{"compound": "hexagonal Hf5Sb3", "space_group": "P6_3/mcm", "system": "(0001) slab", "method": "r2SCAN meta-GGA", "surface energy [J/m2]": 1.12}